1. a-InGaO (In:Ga = 3:1), O atom (neighbours Ga at 1.91 Å (which has 4 O), Ga at 2.06 Å (5 O), In at 2.24 Å (6 O), In at 2.30 Å (5 O); 2.44 Å from the defect) at an O vacancy (charge 0; the missing O was bonded to 2 In and 1 Ga; nearest metals In at 1.9 Å, In at 2.1 Å, Ga at 2.1 Å, In at 3.4 Å and In at 3.5 Å): r2SCAN ΔSCF (remark: not checked against measurements; a learned potential made the glass; it may ionize in a larger cell) core-electron binding energy shift ΔCEBE of O 1s from the O mean in the defect-free film 0.13 eV
2. m-hafnium oxide, In_Hf-Nb_Hf, charge 0, atom: O with 1 Nb at 1.88 Å, 1 Hf at 2.13 Å and 1 In at 2.31 Å, 1.9 Å from the defect: r2SCAN ΔSCF (remark: such values missed their lab check) ΔEB(O 1s) relative to the same site in the perfect lattice 0.27 eV, ΔEB(O 1s) relative to the perfect-crystal O site average 0.03 eV, initial-state term of ΔEB(O 1s) (defective minus perfect crystal, same site) 0.64 eV, final-state term of the O 1s CLS (referenced to the equivalent site in the defect-free bulk) -0.37 eV
3. (0001) face of hexagonal-phase La2O3 after hydroxylation, with OH at an areal density of 10.0 nm⁻², O atom (bonded to H and C, and to La of the surface; accepting 2 H bonds from O, donating an H bond to O) of intact adsorbed iPrOH, coverage 0.83 × 10¹⁴ cm⁻²: PBEsol ΔSCF on r2SCAN+rVV10 geometries (remark: its lab check passed, but had no case like this; one of several forms of this termination; the surface is metastable, as it has a lower form; the substrate's O line converged slowly; a little less sure, as it converged slowly) O 1s binding energy shift relative to the substrate peak 3.53 eV
4. non-crystalline HfO2 on top of a single WS2 monolayer, O atom (bonded to 2 Hf at 1.94 to 1.99 Å with an angle of 107°; 2.5 Å from the defect's centre; 1.1 Å into the amorphous HfO2 from the interface) at an O vacancy (charge 0; 3.2 Å into the amorphous HfO2 from the interface) in a stack: r2SCAN ΔSCF on HSE06+D3(BJ) geometries (remark: atoms' shifts narrowly missed their lab check; one small model of the interface) O 1s binding energy shift with respect to the same atom without the defect 0.00 eV
5. amorphous In-Ga-Zn oxide (In:Ga:Zn = 3:2:1), O atom (neighbours Zn at 2.09 Å (which has 3 O), In at 2.11 Å (5 O), In at 2.11 Å (5 O), In at 2.33 Å (6 O); 2.56 Å from the defect) at interstitial H (charge -1; as H on metal; nearest metals Zn at 1.6 Å, In at 1.9 Å, In at 2.8 Å, Ga at 3.1 Å and In at 3.4 Å): HSE06 ΔSCF on r2SCAN geometries (remark: not checked against measurements; a learned potential made the glass; usually not the lowest form at this charge; includes a lasting rearrangement of the glass; without the cell's charged background, about 0.2 eV higher per unit of positive charge) core-electron binding energy shift ΔCEBE of O 1s from the O mean in the defect-free film 0.13 eV
6. clean (001)-oriented C54 TiSi2 surface, O atom (bonded to 2 Si and Ti of the surface) of reacted Mo(CO)6 (split into C6MoO5 (on Si and Ti) and O (on Si and Ti)), coverage 0.64 × 10¹⁴ cm⁻²: r2SCAN ΔSCF on r2SCAN+rVV10 geometries (remark: not checked against measurements; the thin slab distorts; the surface is metastable, as it has a lower form; other products may be lower) core-level shift (CLS) of O 1s, after addition of the surface's pre-adsorption work function, with respect to O bound to C in the free hexacarbonylmolybdenum(0) molecule -4.55 eV, initial-state part of the O 1s shift (relative to O bonded to C in gaseous hexacarbonylmolybdenum, after adding the adsorbate-free surface's work function) -1.87 eV, final-state (screening) part of the O 1s shift (relative to O bonded to C in gaseous hexacarbonylmolybdenum, after adding the adsorbate-free surface's work function) -2.68 eV
7. 4H-SiC(000-1), with one H on each top C atom, O atom (in HO2; bonded to H and O) of reacted O2 (turned into HO2 (with H from the slab, on C)), coverage 1.02 per nm²: HSE06 ΔSCF on r2SCAN+rVV10 geometries (remark: not checked against measurements; other products may be lower; less sure, as electrons probably drifted into a level that the hole pulls down) O 1s CLS relative to O coordinated to 2 H in an isolated H2O molecule -3.63 eV
8. monoclinic zirconia, Cl_O-La_Zr, charge +2, on the O site with 3 Zr at 2.05 to 2.16 Å, atom: O with 1 Cl at 1.81 Å, 2 Zr at 2.20 to 2.27 Å and 1 La at 2.43 Å, 1.8 Å from the defect: PBEsol ΔSCF on r2SCAN geometries (remark: such values missed their lab check) ΔEB(O 1s) relative to the same site in the perfect lattice 1.59 eV, ΔEB(O 1s) relative to the perfect-crystal O site average 1.37 eV
9. a-GaZnO (Ga:Zn = 1:1), O atom (neighbours Ga at 1.87 Å (which has 4 O), Zn at 1.90 Å (3 O), Zn at 1.97 Å (4 O), Zn at 2.15 Å (4 O); 2.75 Å from the defect) at an O vacancy (charge +2; the missing O was bonded to 4 Zn; nearest metals Zn at 2.3 Å, Zn at 2.5 Å, Zn at 2.7 Å, Zn at 2.7 Å and Ga at 3.3 Å): HSE06 ΔSCF on r2SCAN geometries (remark: not checked against measurements; a learned potential made the glass; without the cell's charged background, about 0.2 eV higher per unit of positive charge) core-electron binding energy shift ΔCEBE of O 1s from the O mean in the defect-free film 0.67 eV
10. Br/Si(100)-(2×1) (1 ML, one Br per dimer atom), O atom (in Cl2MoO2; bonded to Mo) of reacted MoO2Cl2 (turned into BrCl2MoO2 (with Br from the slab, on Si)), coverage 0.85 × 10¹⁴ cm⁻²: HSE06 ΔSCF on r2SCAN+rVV10 geometries (remark: not checked against measurements; other products may be lower; less sure, as electrons probably drifted into a level that the hole pulls down) O 1s core-level shift (CLS) from the line of O bound to Mo in gas-phase MoO2Cl2 -1.70 eV
11. B1 magnesium oxide, Ga_Mg-Na_Mg, charge 0, atom: O with 1 Ga at 2.00 Å, 4 Mg at 2.02 to 2.20 Å and 1 Na at 2.22 Å, 2.0 Å from the defect: HSE06 ΔSCF on r2SCAN geometries (remark: such values missed their lab check) O 1s BE shift vs. pristine crystal 0.06 eV
12. a-In–Ga–Zn–O with cation ratio In:Ga:Zn = 4:1:1, O atom (neighbours Zn at 1.94 Å (which has 3 O), In at 2.14 Å (6 O), In at 2.14 Å (6 O); 2.99 Å from the defect) at an O vacancy with one H 2.9 Å away (charge -1; as H on metal; the missing O was bonded to 3 In and 1 Zn; the metals nearest to the vacant site are In at 1.9 Å, In at 2.1 Å, Zn at 2.2 Å, In at 2.2 Å and In at 3.6 Å): r2SCAN ΔSCF (remark: not checked against measurements; a learned potential made the glass; it may ionize in a larger cell; metals trap two of the electrons, and in HSE06 such forms are almost never as stable as charge +1; without the cell's charged background, about 0.2 eV higher per unit of positive charge) core-electron binding energy shift ΔCEBE of O 1s from the O mean in the defect-free film -0.73 eV
13. β-gallium oxide (C2/m, no. 12), F_O-Sn_Ga, charge 0, on the O site with 3 Ga at 1.84 to 1.94 Å and the Ga site with 6 O at 1.94 to 2.07 Å, atom: O with 2 Ga at 1.82 to 1.83 Å and 1 Sn at 2.13 Å, 2.1 Å from the defect: r2SCAN ΔSCF (remark: such values missed their lab check) ΔEB(O 1s) relative to the same site in the perfect lattice -0.44 eV, ΔEB(O 1s) relative to the perfect-crystal O site average -0.32 eV, initial-state term of ΔEB(O 1s) (defective minus perfect crystal, same site) -0.22 eV, final-state term of the O 1s CLS (referenced to the equivalent site in the defect-free bulk) -0.22 eV
14. pristine (0001) facet of β-phase Si3N4, O atom (in CO; bonded to C) of reacted Mo(CO)6 (split into C5MoO5 (on N and Si) and CO (on N and Si)), coverage 0.67 × 10¹⁴ cm⁻²: PBEsol ΔSCF on r2SCAN+rVV10 geometries (remark: not checked against measurements; the surface is metastable, as it has a lower form; other products may be lower; less sure, as electrons probably drifted into a level that the hole pulls down) ΔEB(O 1s) vs. O bonded to C in gas-phase molybdenum hexacarbonyl -3.09 eV
15. Si0.75Ge0.25(001) channel strained to Si with HfO2/SiO2 as gate dielectric, O atom (bonded to 1 Si at 1.60 Å and 1 Hf at 1.93 Å with an angle of 130°; 2.8 Å from the defect's centre; 2.4 Å into the amorphous SiO2 from the SiO2/HfO2 interface nearest the channel's lower face) at interstitial H (charge -1; 2.0 Å into the amorphous SiO2 from the Si0.75Ge0.25/SiO2 interface at the channel's lower face) in a stack: HSE06 ΔSCF (remark: atoms' shifts narrowly missed their lab check; one small model of the interface; the alloy is an ordered stand-in; atoms move off their sites) shift in the oxygen 1s binding energy from its average in the interior of the amorphous SiO2 on the channel's upper face in the structure without the defect -1.87 eV
16. a-InZnO (In:Zn = 2:1), O atom (neighbours Zn at 1.91 Å (which has 5 O), Zn at 1.92 Å (4 O), In at 2.24 Å (4 O); 3.1 Å from the defect) at an O vacancy (charge 0; the missing O was bonded to 3 In; nearest metals In at 1.3 Å, In at 1.7 Å, In at 3.4 Å, Zn at 3.5 Å and In at 3.5 Å): r2SCAN ΔSCF (remark: not checked against measurements; a learned potential made the glass; the structure isn't a minimum in HSE06; it may ionize in a larger cell; includes a lasting rearrangement of the glass) core-electron binding energy shift ΔCEBE of O 1s from the O mean in the defect-free film -0.92 eV
17. Hf0.5Zr0.5O2/SiO2 (IL)/Si(001), O atom (bonded to 2 Si at 1.62 to 1.69 Å with an angle of 158°; 2.4 Å from the defect's centre; 2.2 Å into the amorphous SiO2 from the SiO2/Hf0.5Zr0.5O2 interface nearest the channel's lower face) at an O vacancy (charge 0; 0.1 Å into the amorphous Hf0.5Zr0.5O2 from the SiO2/Hf0.5Zr0.5O2 interface nearest the channel's lower face) in a stack: HSE06 ΔSCF (remark: atoms' shifts narrowly missed their lab check; one small model of the interface) shift in the oxygen 1s binding energy from its average in the interior of the amorphous SiO2 on the channel's upper face in the structure without the defect -0.68 eV
18. α-cristobalite SiO2(101) with 2.4 OSiMe3 and 2.4 OH per nm², O atom (in a molecule with no bond to the surface; bonded to C and Si; one of 3 alike) of intact adsorbed (3-aminopropyl)triethoxysilane, coverage 0.61 per nm²: r2SCAN ΔSCF on r2SCAN+rVV10 geometries (remark: not checked against measurements; one of several forms of this termination) core-level O 1s binding-energy shift (relative to O bonded to C and Si in gaseous APTES) -0.31 eV, initial-state part of the O 1s shift (relative to O bonded to C and Si in gaseous APTES) 0.29 eV, final-state (screening) part of the O 1s shift (relative to O bonded to C and Si in gaseous APTES) -0.60 eV
19. bilayer of a-Al2O3 on top of a-SiO2, O atom (bonded to 2 Si at 1.60 to 1.64 Å with an angle of 123°; 2.7 Å from the defect's centre; 2.3 Å into the amorphous SiO2 from the interface) at interstitial H (charge -1; 4.5 Å into the amorphous SiO2 from the interface) in a stack: r2SCAN ΔSCF on HSE06 geometries (remark: atoms' shifts narrowly missed their lab check; one small model of the interface; includes this model's interface dipole) O 1s chemical shift from the average binding energy in the bulk-like region of the amorphous Al2O3 in the absence of the defect -0.87 eV
20. a-InGaO (In:Ga = 1:5), O atom (neighbours Ga at 1.84 Å (which has 4 O), Ga at 1.98 Å (3 O), In at 2.22 Å (6 O); 3.14 Å from the defect) at an O vacancy (charge 0; the missing O was bonded to 1 In and 2 Ga; nearest metals In at 1.8 Å, Ga at 1.8 Å, Ga at 3.0 Å, Ga at 3.1 Å and Ga at 3.5 Å): r2SCAN ΔSCF (remark: not checked against measurements; a learned potential made the glass) core-electron binding energy shift ΔCEBE of O 1s from the O mean in the defect-free film -0.35 eV
21. amorphous In-Ga-Zn oxide (In:Ga:Zn = 1:2:1), O atom (neighbours Ga at 1.81 Å (which has 4 O), Zn at 1.83 Å (3 O), Zn at 1.96 Å (4 O); 2.87 Å from the defect) at an O vacancy (charge +2; the missing O was bonded to 1 In, 1 Ga and 1 Zn; nearest metals Zn at 2.4 Å, Ga at 2.8 Å, In at 2.9 Å, Ga at 3.1 Å and Ga at 3.2 Å): LAK ΔSCF on r2SCAN geometries (remark: not checked against measurements; a learned potential made the glass; without the cell's charged background, about 0.2 eV higher per unit of positive charge) core-electron binding energy shift ΔCEBE of O 1s from the O mean in the defect-free film 0.46 eV
22. TaN(001)/amorphous HfO2/TaN(001) with an excess of 4.8 O atoms nm⁻², O atom (bonded to 1 Ta at 2.10 Å and 3 Hf at 2.12 to 2.34 Å; 2.6 Å from the defect's centre; 2.0 Å into the amorphous HfO2 from the electrode's outer plane) at an O vacancy (2.0 Å into the amorphous HfO2 from the electrode's outer plane) in a stack: r2SCAN ΔSCF (remark: atoms' shifts narrowly missed their lab check; one small model of the interface; the stack has a lower, rebuilt form; includes a wider rearrangement of the stack; atoms move off their sites) O 1s binding energy shift with respect to the same atom without the defect 0.02 eV
23. amorphous SiO2 with a monoclinic HfO2(001) overlayer, O atom (bonded to 2 Si at 1.63 to 1.66 Å with an angle of 118°; 5.2 Å from the defect's centre; 1.2 Å into the amorphous SiO2 from the interface) at an O vacancy (charge 0; 2.5 Å into the monoclinic HfO2 from the interface) in a stack: r2SCAN ΔSCF on HSE06 geometries (remark: atoms' shifts narrowly missed their lab check; one small model of the interface) O 1s binding energy shift with respect to the same atom without the defect -0.05 eV
24. bilayer of a-ZrO2 on top of a-Al2O3, O atom (bonded to 1 Al at 1.86 Å and 2 Zr at 2.09 to 2.14 Å; 2.3 Å from the defect's centre; 0.1 Å into the amorphous ZrO2 from the interface) at an O vacancy (charge +2; 1.8 Å into the amorphous ZrO2 from the interface) in a stack: HSE06 ΔSCF (remark: atoms' shifts narrowly missed their lab check; one small model of the interface; includes a wider rearrangement of the stack) O 1s chemical shift from the average binding energy in the bulk-like region of the amorphous ZrO2 in the absence of the defect 1.03 eV